Formula; Symmetry; Theory; Refractive index from the PBEsol electronic dielectric constant; ħω_min of the phonons linking the VBM to the CBM [meV]
GeSi2; P-3m1; PBEsol; 3.93; 10.0